DFT results

| Compound | Space group | Method | Result |
|---|---|---|---|
| monoclinic Sc3Zn4Sn2 | C2/m | r2SCAN | mean Bader basin volume (Sc) 12.5 Å³; mean Bader basin volume (Zn) 18.7 Å³; mean Bader basin volume (Sn) 29.5 Å³ |
| monoclinic Ca4Pd2Ga3 | C2/m | r2SCAN | unscreened plasma energy of free electrons 3.43 eV; least unscreened plasma energy over polarisations 2.93 eV; lowest plasmon 11.16 eV; plasmonic quality −ε1/ε2 at 633 nm 0.72; sunlight absorbed by an opaque piece 35 %; daylight through a 10 nm film 38 % |